Calculated properties

Ca2TiPt4Ge3 (calcium titanium platinum germanide) (No. 115) / r2SCAN meta-GGA / shear modulus μ: 39.7 GPa / E: 108 GPa / Poisson ratio (ν): 0.36 / volumetric mass density: 10.1 g/cm3 / incompressibility K: 125 GPa / universal anisotropy: 0.21